MoP (space group No. 187), isolated [10-10] nanowire with a diameter of 1.2 nm, made, 44 atoms/cell, cell formula Mo22P22
functional: RPBE on rescaled r2SCAN geometries
remark: not checked against measurements
excess energy with respect to bulk at 0 K: 0.652 eV/atom
surface excess energy based on nominal area at 0 K: 2.15 J m-2

freestanding (100)-oriented monoclinic Hf0.5Zr0.5O2 (P21/c) thin film with a thickness of 6 cation layers, ordering: alternating Hf/Zr planes, surface substitution: O → 2 F, substitutions per face per cell: 2, cell area: 27 Å²
functional: HSE06 on r2SCAN+rVV10 geometries
remark: this method missed its lab check; the k-mesh can miss a band edge
average bulk-referenced IP of the two surfaces: 8.36 eV